First-principles data

compound & case & functional & remark & result \\
\hline
α-cristobalite SiO$_2$(101) with 4.9 Q³ silanols/nm² & N atom (in C8H23HfN4; bonded to H, N and Hf; accepting an H bond from O) of the adsorbed product of the step O-Hf(NEtMe)3* + Me2NNH2 → O-Hf(NEtMe)2(NHNMe2)* + HNEtMe (earlier: Hf(NEtMe)4 binds at O-H and loses NEtMe as HNEtMe), areal coverage of 0.61 per square nanometer & r2SCAN ΔSCF on r2SCAN+rVV10 geometries & its lab check passed, but had no case like this; the product may have lower forms & E$_B$(N 1s) (adsorbate-free surface E$_{vac}$ = 0, calibrated to one experimental line) 403.67 eV \\
(0001) surface of β-Si$_3$N$_4$ with NH$_2$ and NH coverages of 6.0 and 6.0 nm⁻² & surface N atom (bonded to 2 H and Si, and to Zn of the adsorbate; level with the adsorbate-free surface's top heavy atom) beside intact adsorbed ZnEt2, areal coverage of 0.67 per square nanometer & r2SCAN ΔSCF on r2SCAN+rVV10 geometries & its lab check passed, but had no case like this & E$_B$(N 1s) (adsorbate-free surface E$_{vac}$ = 0, calibrated to one experimental line) 402.38 eV; N 1s chemical shift referenced to the substrate's own N 1s line 1.96 eV; initial-state N 1s chemical shift referenced to the substrate signal 1.27 eV; final-state term of ΔE$_B$(N 1s) relative to the substrate peak 0.69 eV \\